Simulation summary

Compound; Space group; System; observed; Theory; Remark; Result
In5AlP6; P-4m2; -1.2% uniaxial strain along [001]; -; HSE06@PBE; -; computed E_gap 1.48 eV
GaSe; -; freestanding sheet; -; PBE+D4; without LO-TO splitting; maximum zone-center phonon frequency (no LO-TO splitting) 307 cm⁻¹
Ni₃Mo₂P; No. 194; -2.25% (101̄0) biaxial strain, out-of-plane dimension fixed; -; LDA; -; density of states N(E) averaged over approximately EF ± 0.4 eV 0.795 states/eV per atom
BiSbTe3; -; sheet; -; PBEsol; -; CBM depth below vacuum 4.40 eV
Au2Ga2SbBi3; Pm; -; -; MACE-MPA-0 (machine-learned potential); -; bulk modulus B0 36 GPa
AlNiMn; No. 194; +2% uniaxial strain parallel to [11̄00]; -; PBE; -; "density of states N(E) averaged over approximately EF ± 0.2 eV 0.650 states/eV per atom; near-EF spin polarization -41.65 %; maximum site-projected spin moment 2.998 μ_B; strain energy per atom 3.143 meV/atom; stress along the uniaxial loading direction (positive for tension) 4.001 GPa"
HgCdSeTe; No. 156; -; -; SevenNet-0 (machine-learned potential); -; "isotropic shear modulus μ (Hill approximation) 8.25 GPa; Hill-averaged Young's modulus 23.03 GPa; elastic constant C11 47.07 GPa; elastic constant C12 33.50 GPa; elastic constant C13 29.10 GPa; elastic constant C33 55.13 GPa"
K3NbO8; I-42m; +3.6% biaxial strain in the (100) plane; -; PBEsol; -; "strain energy per atom 6.571 meV/atom; mean in-plane stress σ∥ (positive = tensile) 2.001 GPa"
beta-Si3N4; P63/m; started as P63; static permittivity = 7.9 (ceramic, hot-pressed, at 10 GHz); PBE; -; low-frequency dielectric constant 8.1
SnHfO₄; No. 65; -1.5% uniaxial strain parallel to [010]; -; PBE; -; "strain energy per atom 3.647 meV/atom; stress along the uniaxial loading direction (positive for tension) -5.925 GPa"
Pt₉FeMn₂; No. 123; -; -; PBEsol; -; "density of states N(E) averaged over approximately EF ± 0.4 eV 0.839 states/eV per atom; near-EF spin polarization 3.05 %; maximum site-projected spin moment 3.785 μ_B"
4H-SiC; P63mc; -0.8% biaxial strain in the (11-20) plane; unstrained SiC (4H, P63mc): hole mass = 1 m_e (density-of-states); GFN1-xTB (tight binding); -; "direction-averaged hole mass mh (harmonic mean) 1.033 m₀; strain energy per atom 2.079 meV/atom; mean in-plane stress σ∥ (positive = tensile) -3.706 GPa"
MoWS₄; -; freestanding sheet, uniaxial ΔL/L0 = +1.5% along the in-plane direction orthogonal to a shortest lattice vector; -; HSE06@PBE; -; computed E_gap 2.31 eV
MgMn4O8; F-43m; -; -; PBE; -; mean atomic volume 10.7 Å^3/atom
Sn₂PbBaO₆; No. 123; -; -; PBE; doubtful; direction-averaged hole mass mh (harmonic mean) 1.494 m₀
InScO₃; No. 161; -0.75% isotropic strain within the (101̄0) plane; -; PET-OMAD-S+D3(BJ) (machine-learned potential); -; "strain energy per atom 1.012 meV/atom; mean in-plane stress σ∥ (positive = tensile) -1.824 GPa"
ZnScInO₄; No. 160; -1% uniaxial strain parallel to [112̄0]; -; PBEsol; -; computed E_gap 1.78 eV
PbSnSb2; R3m; -; -; PET-OMAD-S+D3(BJ) (machine-learned potential); -; "elastic constant C11 45.29 GPa; elastic constant C12 19.52 GPa; elastic constant C13 16.49 GPa; elastic constant C33 53.31 GPa; elastic constant C44 -16.31 GPa"
HfAl₂CaO₆; No. 155; -; -; PBEsol; doubtful: it includes the strain energy of another functional's geometry; formation energy -3.11 eV/atom
B2 FeCo; -; -; -; LDA; -; formation energy 0.02 eV/atom
Al₄AuPd; No. 166; pressurized to 10 GPa; -; PBE; -; mean atomic volume 16.7 Å^3/atom
Ge2Ga2S5; P-3m1; -; -; MS2; -; density of states N(E) averaged over approximately EF ± 0.2 eV 0.075 states/eV per atom
Ta2NbN3; P-6; -; -; PET-OMat-S (machine-learned potential); -; formation energy -1.14 eV/atom
NbW2MoSe8; Pmm2; -1.5% biaxial strain in the (010) plane; -; PBE+D3(BJ); -; "strain energy per atom 6.635 meV/atom; mean in-plane stress σ∥ (positive = tensile) -3.513 GPa"
Sc5YN6; P2/m; -; -; SevenNet-l3i5+D3(BJ) (machine-learned potential); without LO-TO splitting; maximum zone-center phonon frequency (no LO-TO splitting) 659 cm⁻¹
defect chalcopyrite Ga₂ZnSe₄; -; +3% (001) biaxial strain, out-of-plane dimension fixed; -; LDA; -; "direction-averaged hole mass mh (harmonic mean) 0.277 m₀; strain energy per atom 12.40 meV/atom; mean in-plane stress σ∥ (positive = tensile) 2.687 GPa"
WZrCo₂O₈; No. 38; -; -; PBE; not the ground state; mean atomic volume 14.1 Å^3/atom
Al₂NiRh; No. 123; pressurized to 3 GPa; -; PBE; -; "density of states N(E) averaged over approximately EF ± 0.2 eV 0.427 states/eV per atom; average vF 4.717 10⁵ m/s"
Cu₃CdS₄; No. 38; -; -; PBEsol; -; "ρ 4.646 g/cm³; mean nearest-neighbor separation 2.268 Å; lattice parameter a 3.833 Å; cell length b 8.240 Å; lattice parameter c 9.763 Å; mean distance d_avg of the 4 nearest atoms from the Cu site 2.253 Å"
HgCo₂Ti; No. 225; same cell size and shape as TiCo₂Sn; -; PBE; doubtful; density of states N(E) averaged over approximately EF ± 0.2 eV 0.420 states/eV per atom
Sn₃GeO₈; No. 65; -; -; HSE06@PBE; -; computed lowest direct bandgap 2.685 eV
ReMoS₄; No. 164; pressurized to 2 GPa; -; PBE+D3(BJ); -; relative volume change -3.284 %